OH on Se's site in free-standing monolayer 2H-MoSe2 by dielectric-dependent range-separated hybrid r2SCAN → most stable charge with Fermi level in mid gap 1 e, highest stable charge 1 e, lowest stable charge -1 e
(-111)-oriented monoclinic HfO<sub>2</sub> after surface hydroxylation (2.3 × 10¹⁴ terminal and 2.3 × 10¹⁴ bridging OH groups/cm²), surface O atom (bonded to Hf, and to S of the adsorbate; accepting an H bond from O; 0.2 Å above the adsorbate-free surface's top heavy atom) beside reacted SOCl2 (split into ClOS (on Hf and O) and Cl (on Hf)), surface concentration Γ = 0.76 nm⁻² by r2SCAN on r2SCAN+rVV10 geometries (remark: other products may be lower) → Bader charge of O (ground state) -1.32 e, Bader charge of O (with the core hole, counting its charge) -0.79 e